DFT results

Formula	Symmetry	Functional	Result
Nb3C2P	P63/mmc, #194	r2SCAN meta-GGA	average Nb Bader charge 1.65 e; average C Bader charge -1.84 e; average P Bader charge -1.27 e
CaMg2Pd2Sn2	R-3m	r2SCAN meta-GGA	ρλ product along the least favorable axis 43.0 ×10⁻¹⁶ Ω m²
Ni2IrB	Cmcm, #63	r2SCAN meta-GGA	magnetization M 0.17 μB/atom
PuRu2Si2	I4/mmm, #139	r2SCAN meta-GGA	electronic density of states at the Fermi level N(E_F) 0.45 per eV per atom
PdPt3Si4	Pm, #6	r2SCAN meta-GGA	zz component of the Pd electric-field-gradient tensor in its principal axis system 3.21 ×10²¹ V/m²; asymmetry parameter of the electric field gradient at Pd 0.50; magnitude of e²qQ/h at the Pd site 51.3 MHz; highest zero-field quadrupole resonance frequency of the Pd nuclei 14.7 MHz
Sr4Pd5Zn3	P-6m2, #187	r2SCAN meta-GGA	mean atomic volume 23.9 Å³ per atom
VPd6Cu2	C2/m	r2SCAN meta-GGA	average V Bader charge 1.30 e; average Pd Bader charge -0.27 e; average Cu Bader charge 0.16 e
Ba2CuMn2F14	C2/c	r²SCAN+U	volume magnetization μ_0M 0.21 T
NbAlB4	P6/mmm, #191	r2SCAN meta-GGA	electronic density of states at the Fermi level N(E_F) 0.12 per eV per atom
AgZnPS4	I-4, #82	r2SCAN meta-GGA	second-order elastic constant C11 58.0 GPa; second-order elastic constant C12 23.4 GPa; second-order elastic constant C13 37.6 GPa; second-order elastic constant C33 59.0 GPa; second-order elastic constant C44 21.8 GPa; second-order elastic constant C66 19.0 GPa
FePt2	Immm, #71	r2SCAN meta-GGA	PDOS(E_F) of iron 3d orbitals per eV per atom of Fe 0.59; PDOS(E_F) of platinum 5d orbitals per eV per atom of Pt 0.43
LiNpSnCl6	P-31c, #163	r²SCAN+rVV10	average electron effective mass 41.00 m0
Y2Ni2Ag3	Cmmm, #65	r2SCAN meta-GGA	real part of the dielectric function at 633 nm -4.2; imaginary dielectric function ε_2(633 nm) 18
Cs2Te5	Cmcm	r²SCAN+rVV10	m_e*[010] 0.14 m0; electron effective mass along c 0.89 m0; m_e* along a 3.6 m0
MgHf2Ag	P4mm, #99	r2SCAN meta-GGA	imaginary part of the interband dielectric function at 0.5 eV 29; imaginary part of the interband dielectric function at 0.75 eV 34; imaginary part of the interband dielectric function at 1 eV 31; imaginary part of the interband dielectric function at 1.25 eV 30; imaginary part of the interband dielectric function at 1.5 eV 33; imaginary part of the interband dielectric function at 2 eV 25
K2CrNpTe4	P2/m, #10	r²SCAN+rVV10	electron occupation of the 3p subshell per potassium atom 6.0; DOS-weighted average of E − E_F over occupied K 3p states -14.76 eV; electron occupation of the 3d subshell per chromium atom 4.7; DOS-weighted average of E − E_F over occupied Cr 3d states -2.50 eV; electron occupation of the 6d subshell per neptunium atom 2.1; electron occupation of the 5f subshell per neptunium atom 4.2